Q: What does r²SCAN give for Cu2SrGeSe4 (space group No. 23)?
A: The mean Bader basin volume (Sr) is 20.2 Å³, the mean Bader basin volume (Cu) is 16.5 Å³, the mean Bader basin volume (Ge) is 15.0 Å³ and the mean Bader basin volume (Se) is 31.3 Å³.

Task: estimate the r2SCAN + spin-orbit coupling result for Tl2InGaSe4 (space group I-4).
Answer: valence spin splitting 2 meV and conduction spin splitting 260 meV

Task: estimate the r²SCAN result for Y2Si3O3N4 (space group P-421m).
Answer: volume 11.8 Å³/atom

Q: What does r²SCAN give for Mn2S3 (space group No. 163)?
A: The states at the Fermi level is 0.41 per eV per atom.

Q: What does r²SCAN give for Sn4Mg6Ba (space group No. 187)?
A: The states at the Fermi level per eV per atom of its element (Ba 5d) is 0.33, the states at the Fermi level per eV per atom of its element (Sn 5s) is 0.047 and the states at the Fermi level per eV per atom of its element (Sn 5p) is 0.33.

Q: What does r2SCAN+rVV10 shifted to the HSE06 gap give for Au2BaSiSe3S (space group No. 1)?
A: The calculated onset above band gap is 1.13 eV, the onset of direct absorption at 10 per μm is 3.11 eV, the direct absorption at 589 nm is 0.46 per μm and the efficiency of an ideal solar cell 0.5 μm thick by direct absorption is 10.9 %.

Task: estimate the r²SCAN result for Rh2LaB2N (space group No. 139).
Answer: nearest neighbours (B–N) 1.46 Å, nearest neighbours (Rh–B) 2.20 Å and nearest neighbours (La–N) 2.76 Å

Task: estimate the r2SCAN+rVV10 result for rock-salt BaO (space group Fm-3m).
Answer: energy of formation -2.83 eV/atom
In the lab, it shows a formation enthalpy of -553.5 kJ/mol, or -2.868 eV/atom.

Q: What does r²SCAN give for AuCaSi2 (space group No. 11)?
A: The shear modulus is 47.0 GPa, the Young's modulus is 120 GPa, the Poisson ratio is 0.27, the density is 6.22 g/cm³, the hydrostatic bulk modulus is 87.1 GPa and the universal anisotropy index is 0.24.

Task: estimate the r2SCAN+U result for Pt2Mn2O7 (space group No. 227).
Answer: magnetisation 0.79 T and spin polarisation at Fermi level 100 %

Task: estimate the r²SCAN result for AlPtHf (space group No. 190).
Answer: reflectance (450 nm) 53 %, reflectance (550 nm) 54 %, reflectance (633 nm) 56 % and reflectance (650 nm) 56 %

Task: estimate the r²SCAN result for Au5Ca6Ge (space group No. 65).
Answer: interband ε2 (3 eV) 5.5 and interband ε2 (5 eV) 4.9

Q: What does r2SCAN+rVV10 give for Sr3As14 (space group P21/c)?
A: The mean Bader basin volume (Sr) is 20.8 Å³ and the mean Bader basin volume (As) is 27.2 Å³.

Q: What does HSE give for Ag3CrF7 (space group Cmmm)?
A: The sizes of the largest moments within atomic spheres (Cr) is 2.40 μB, the sizes of the largest moments within atomic spheres (Ag) is 0.32 μB and the sizes of the largest moments within atomic spheres (F) is 0.12 μB.

Q: What does r²SCAN give for Pd2V (space group No. 71)?
A: The colour CIELAB (L*) is 83, the colour CIELAB (a*) is -2, the colour CIELAB (b*) is -1 and the colour CIELAB (C*) is 2.

Q: What does r²SCAN give for RuCoLa3 (space group No. 11)?
A: The states at the Fermi level per eV per atom of its element (La 5d) is 0.63, the states at the Fermi level per eV per atom of its element (La 4f) is 0.064, the states at the Fermi level per eV per atom of its element (Co 3d) is 0.37 and the states at the Fermi level per eV per atom of its element (Ru 4d) is 0.31.